{"compound": "P at the Σ13 (320)[001] symmetric tilt grain boundary in fcc Cu", "system": "A = 0.69 nm² per solute", "method": "RPBE", "remark": "only its sign in r2SCAN was checked against measurements", "free-surface minus interface segregation energy per solute atom (Rice-Wang, negative = embrittling), with the solute at its as-cleaved surface site [eV]": -0.40}
{"compound": "Co substituting for W at the (112)[1-10] symmetric tilt grain boundary in C11b WSi2", "system": "one solute atom per 0.82 nm²", "method": "RPBE", "remark": "not checked against measurements", "Rice-Wang change in work of separation per solute atom, solute at its most stable site on either fracture surface (negative if embrittling) [eV]": -1.22}
{"compound": "As substituting for Si at the coincidence interface of tetragonal MoSi2(110) with bcc Ta(110)", "system": "one solute atom per 1.06 nm², matched at 3:7 surface cells, rotated by 24.7°, Ta strained by 1.4% and -3.1%", "method": "r2SCAN meta-GGA", "remark": "this method missed its lab check; an idealized interface, with no sites tried inside the Ta; the conductor would break within itself first", "effect of solute on work of separation, per solute atom, Rice-Wang (positive = cohesion-enhancing, negative = embrittling), MoSi2-side fracture surface carrying the solute [eV]": -0.43, "ΔW_sep (solute on the MoSi2 fracture surface) [J/m²]": -0.06}
{"compound": "Ga at the Cu/TiN coincidence phase boundary with (111) planes facing each other and Ti-terminated TiN", "system": "A = 0.66 nm² per solute, coincidence lattice of 4:3 surface meshes, azimuthal rotation 30°, TiN strained by -2.4% and -2.4%", "method": "r2SCAN meta-GGA", "remark": "this method missed its lab check; an idealized interface, with no sites tried inside the TiN; the conductor would break within itself first", "effect of solute on work of separation, per solute atom, Rice-Wang (positive = cohesion-enhancing, negative = embrittling), TiN-side fracture surface carrying the solute [eV]": 0.28, "ΔW_sep (solute on the TiN fracture surface) [J/m²]": 0.07}